crystal	system	functional	remark	initial-state O 1s binding-energy shift (relative to its element's mean in the defect-free film) [eV]	initial-state O 1s binding-energy shift (relative to the same atom without the defect) [eV]
non-crystalline InGaZnO4	O atom (bonded to 2 In and 2 Ga; 3.74 Å from the defect) at interstitial H (charge +1; as a hydroxyl; nearest metals Zn at 2.2 Å, Zn at 2.4 Å, Zn at 2.7 Å, In at 2.7 Å and In at 2.9 Å)	r²SCAN	not checked against measurements; a learned potential made the glass; without the cell's charged background, about 0.2 eV higher per unit of positive charge; with the core hole its sign may differ	0.43	0.53